DFT results

ScSbSe$_3$ (P2$_1$/m, No. 11) by DFT (LDA) -> directionally averaged hole effective mass (harmonic mean) 0.685 m_e